Calculated properties

orthorhombic CeNi (Cmcm, no. 63), [010] axis strained uniaxially by +1% by r2SCAN => volume 20.1 Å^3/atom